First-principles data

Q: What does r2SCAN give for Sc solute at a Σ17 [001](410) symmetric tilt GB in fcc Cu (substituting for Cu 2.7 Å from the boundary plane, one solute atom per 0.79 nm²) (remark: this method missed its lab check)?
A: The impurity segregation energy with respect to the substitutional position in bulk Cu (negative = attractive) is -0.26 eV.

Q: What does RPBE give for Zr-segregated Cu(111)/3C-SiC(-1-1-1) coincidence interface, C-terminated (one solute atom per 0.72 nm², matched at 13:9 surface cells, rotated by 13.9°, SiC strained by -1.4% and -1.4%) (remark: not checked against measurements; an idealized interface, with no sites tried inside the SiC)?
A: The segregation energy at the most stable site, relative to a substitutional site in bulk Cu (negative = favorable segregation) is -1.95 eV.

Task: estimate the r2SCAN result for Ga at the Cu(111)/TiN(111) coincidence interface with Ti-terminated TiN (substituting on the most open Cu site, one solute atom per 0.66 nm², matched at 4:3 surface cells, rotated by 30°, TiN strained by -2.4% and -2.4%) (remark: not checked against measurements; an idealized interface, with no sites tried inside the TiN).
Answer: impurity segregation energy with respect to the substitutional position in bulk Cu (negative = attractive) -0.14 eV